With r²SCAN, we obtain for Ni₆Cu₂Al in P4₂/mnm a volume of 11 Å³/atom.

Calculations on EuMnFeCmO₆ in F4̄3m with r²SCAN+U yield a volume of 11 Å³/atom.

Calculations on Y₄Rh₇Sn₆ in Im3̄m with r²SCAN yield a volume of 20 Å³/atom.

With r²SCAN+rVV10, we obtain for IrBr₂F₂ in Cmmm a volume of 18 Å³/atom.